crystal	space group	functional	volume [Å³ per atom]
LaCoRhAs2	#129	r2SCAN	17.3
La2HfFe9	#166	r2SCAN	15.7
CaRhN	#131	r2SCAN	16.1
Cu11Ga3	#38	r2SCAN	12.0
NbP3O9	#9	r2SCAN	13.6
SrMg14VO16	Pmmm	r2SCAN+U	10.0
CsAgPuBr5	#15	r2SCAN+rVV10	37.1
Sc4Pd2CuIn	#166	r2SCAN	18.8
Ba2NiSn3	#69	r2SCAN	32.4
Sc2TiCu	#123	r2SCAN	19.2
La2YScSe6	P21/c	r2SCAN+rVV10	26.8
K2CaVCl6	#225	r2SCAN+U+rVV10	26.8
V5MoRu4	#123	r2SCAN	13.6
AgMgPO4	#2	r2SCAN	11.6
CsK2MnCl5	#140	r2SCAN+U+rVV10	29.0
RhCu2Zn3	#65	r2SCAN	12.8
LiLu2OsO6	#14	r2SCAN	11.0
Rb2CePa2Te6	#12	r2SCAN+rVV10	41.6
CaIrZnSi2	#119	r2SCAN	16.9
Ba2Zn3In4Ga	P-4m2	r2SCAN	25.6
Ac2ONF	#156	r2SCAN	19.1
Ba4NpZr3O12	#229	r2SCAN+U	15.5
NaRuO3	#148	r2SCAN	12.3
La5PdSe4	#139	r2SCAN+rVV10	28.1